The reaction Hf(NMe2)4 → Hf(NMe2)3* + NMe2* (Hf(NMe2)4 = tetrakis(dimethylamido)hafnium) at a full inhibitor layer of aniline (bound by aniline → C6H6N* + H*; 1.7 per nm²), less one molecule per cell, on adsorbate-free amorphous HfO2 (1.19 nm² cell) was studied in r2SCAN+rVV10 (remark: not checked against measurements; from a constrained structure, not a true saddle; one patch of a glass that a learned potential made; the constraint may raise the top; the reference layer relaxed to a lower form), where its apparent barrier (transition state vs. separated reactants) equals -2.22 eV, its energy barrier with respect to the adsorbed state equals 1.00 eV and its ΔE‡ shift of the TS level by the inhibitor (inhibited − uninhibited, best site on each) equals 1.27 eV.
The reaction Hf(OtBu)4 → C16H35HfO4* + H* (by C-H scission; Hf(OtBu)4 = tetrakis(tert-butoxo)hafnium) at a full inhibitor layer of butanethiol (bound by BuSH → C4H9S* + ½ H2; 6.1 per nm²), less one molecule per cell, on bare W(110) (1.48 nm² cell) was studied in r2SCAN+rVV10 (remark: the reference layer relaxed to a lower form), where its q_B(reacting W, TS) from Bader charge analysis equals 0.24 e, its q_B(reacting C, TS) from Bader charge analysis equals -0.18 e and its q_B(reacting H, TS) from Bader charge analysis equals -0.24 e.
Bis(ethylcyclopentadienyl)ruthenium adsorbed on a full inhibitor layer of (dimethylamino)dimethyl(3,3,3-trifluoropropyl)silane (bound by SiMe2(C2H4CF3)(NMe2) + H* → SiC5H10F3* + C2H7N; 2.1 per nm²), less one molecule per cell, on amorphous SiO2 with 4.1 OH per nm² (1.45 nm² cell) was studied in r2SCAN+rVV10 (remark: one patch of a glass that a learned potential made; the slab has a lower form), where its minimum interatomic distance between Ru of the adsorbed molecule and H of the substrate surface equals 2.60 Å, its precursor Ru height relative to the top of the undisturbed layer (highest heavy atom) equals -2.1 Å and its adsorbate net charge from Bader analysis equals 0.07 e.
The reaction [C4H9S]* + Hf(NMe2)4 → NMe2* + [C4H9S]Hf(NMe2)3 (Hf(NMe2)4 = tetrakis(dimethylamido)hafnium) at a full inhibitor layer of butanethiol (bound by BuSH + NH2* → C4H9S* + NH3; 3.4 per nm²), less one molecule per cell, on Si(100)-(2×1), with one NH2 and one H on each dimer, and every NH2 on the same side of the row (1.18 nm² cell) was studied in rev-vdW-DF2//r2SCAN+rVV10 (remark: not checked against measurements; from a constrained structure, not a true saddle), where its apparent barrier (transition state vs. separated reactants) equals 0.30 eV and its energy barrier with respect to the adsorbed state equals 1.06 eV.
Within transition-state theory on rev-vdW-DF2//r2SCAN+rVV10, MoCl5 adsorbed on a full inhibitor layer of octylphosphonic acid (bound by OctPO3H2 → OctPO3H2*; 4.5 per nm²) on amorphous Al2O3 with 7.2 OH per nm² (1.11 nm² cell, gas at 10 Pa) (remark: not checked against measurements; one patch of a glass that a learned potential made; the reference layer relaxed to a lower form; the slab has a lower form; with estimated vibrations) is found to have a common logarithm of the fraction of sites occupied by the intact molecule at equilibrium at 400 °C, disregarding reactions of -10.8.
Within transition-state theory on r2SCAN+rVV10, the reaction MoF6 → MoF5* + F* at a full inhibitor layer of butanal (bound by butanal → C4H7O* + ½ H2; 5.9 per nm²) on bare (110) face of molybdenum (1.54 nm² cell, gas at 10 Pa) (remark: not checked against measurements; each molecule is taken to wait as the bound ion; from a constrained structure, not a true saddle; the adsorbed precursor is ionized, so this holds only at about one per cell; the inhibitors move aside, over an unknown barrier; the product can fall back, so it assumes a further step that takes 1 s; the top may be a constrained point on the way into the layer; with estimated vibrations) is found to have a log10 of net reaction events per site per second at 250 °C, disregarding competing reactions of -2.2, a log10 of net reaction events per site per second at 400 °C, disregarding competing reactions of 0.5 and a log10 of net reaction events per site per second at 550 °C, disregarding competing reactions of -1.2.
Within r2SCAN+rVV10, the reaction [C4H9S]* + TiI4 → I* + [C4H9S]TiI3 at a full inhibitor layer of butanethiol (bound by BuSH → C4H9S* + ½ H2; 6.1 per nm²) on bare (111) face of copper (1.48 nm² cell) (remark: not checked against measurements) is found to have a ΔE_rxn (separated reactants → adsorbed products) of -0.33 eV.
Within transition-state theory on r2SCAN+rVV10, (ethylcyclopentadienyl)(pyrrolyl)ruthenium adsorbed on a full inhibitor layer of aniline (bound by aniline → C6H6N* + ½ H2; 4.5 per nm²), less one molecule per cell, on clean TiN(100) (1.78 nm² cell) (remark: not checked against measurements; with estimated vibrations) is found to have a 150 °C rate constant for desorption as the intact molecule, as log10(k/s⁻¹) of 11.9.
Within rev-vdW-DF2//r2SCAN+rVV10, the reaction [C2H5O]* + HfCl4 → Cl* + [C2H5O]HfCl3 at a full inhibitor layer of ethanol (bound by EtOH + OH* → C2H5O* + H2O; 3.4 per nm²), less one molecule per cell, on a-MoO3 with 4.1 OH/nm² (Mo native oxide model) (1.46 nm² cell) (remark: not checked against measurements; one patch of a glass that a learned potential made; other bonds change too) is found to have a reaction energy between isolated reactants and isolated products of 0.12 eV.
The reaction Ru(tmm)(CO)3 → Ru(tmm)(CO)2* + CO* (Ru(tmm)(CO)3 = tricarbonyl(trimethylenemethane)ruthenium) at a full inhibitor layer of 3-hexyne (bound by hexyne → C6H9* + ½ H2; 3.0 per nm²), less one molecule per cell, on bare (111) face of platinum (1.67 nm² cell) was studied in rev-vdW-DF2//r2SCAN+rVV10 (remark: not checked against measurements; the top may be a constrained point on the way into the layer), where its apparent barrier (transition state vs. separated reactants) equals -0.04 eV and its ΔE‡ shift of the TS level by the inhibitor (inhibited − uninhibited, best site on each) equals 2.96 eV.
Within r2SCAN+rVV10, RuO4 adsorbed on a full inhibitor layer of 1-octanethiol (bound by OctSH → C8H17S* + ½ H2; 5.7 per nm²) on bare (0001) face of ruthenium (1.57 nm² cell) (remark: not checked against measurements; it binds more strongly between the inhibitors; the adsorbed precursor is ionized, so this holds only at about one per cell) is found to have a molecular adsorption energy (negative if bound) of -0.78 eV.
Within transition-state theory on rev-vdW-DF2//r2SCAN+rVV10, H2 adsorbed on amorphous Si3N4 with 4.3 NH2 and 4.3 NH per nm², carrying the product of N-H* + Ru(acac)3 → N-Ru(acac)2* + Hacac (2.33 nm² cell, gas at 10 Pa) (remark: not checked against measurements; one patch of a glass that a learned potential made; the slab has a lower form) is found to have a common logarithm of the fraction of sites occupied by the intact molecule at equilibrium at 250 °C, disregarding reactions of -7.7.
Within r2SCAN+rVV10, the reaction [C4H9S]* + MoCl5 → Cl* + [C4H9S]MoCl4 at a full inhibitor layer of butanethiol (bound by BuSH + OH* → C4H9S* + H2O; 3.8 per nm²) on disordered RuO2 layer on Ru(0001), with 3.8 OH per nm² (a model of ruthenium's native oxide) (1.57 nm² cell) (remark: not checked against measurements; its electronic state is in doubt; one patch of a glass that a learned potential made) is found to have a ΔE_rxn (separated reactants → adsorbed products) of -1.33 eV.
The reaction [C4H9S]* + HfCl4 → Cl* + [C4H9S]HfCl3 at a full inhibitor layer of butanethiol (bound by BuSH + OH* → C4H9S* + H2O; 5.8 per nm²) on (0001)-oriented hexagonal La2O3 with a hydroxyl-terminated surface carrying 10.0 OH sites per nm² (1.20 nm² cell) was studied in HSE06-D3(BJ)//r2SCAN+rVV10 (remark: not checked against measurements; other bonds change too; the slab has a lower form; the surface has many forms, and lower ones may exist), where its ΔE_rxn (separated reactants → adsorbed products) equals 1.72 eV and its reaction energy between isolated reactants and isolated products equals 0.14 eV.
Within transition-state theory on optB88-vdW//r2SCAN+rVV10, HfCl4 adsorbed on bare tetragonal W2N(001), of the β-Mo2N type (1.46 nm² cell) (remark: not checked against measurements; its electronic state is in doubt; the slab has a lower form) is found to have an Arrhenius E_des for intact molecular desorption at 250 °C of 3.85 eV, a 150 °C rate constant for desorption as the intact molecule, as log10(k/s⁻¹) of -27.2, a 250 °C rate constant for desorption as the intact molecule, as log10(k/s⁻¹) of -18.4, a 350 °C rate constant for desorption as the intact molecule, as log10(k/s⁻¹) of -12.5 and a 450 °C rate constant for desorption as the intact molecule, as log10(k/s⁻¹) of -8.2.